compound & symmetry & system & theory & mean electron mass [electron masses] \\
\hline
Pb7Se3Te4 & No. 166 & +0.8% uniaxial strain along [0001] & DFT-r2SCAN & 0.15 \\
Na2O3Pd & No. 12 & - & DFT-PBEsol & 1.34 \\
LiO6ScSn2 & No. 146 & - & DFT-PBEsol & 0.42 \\
CS14 & No. 166 & - & HSE06+D3 & 0.67 \\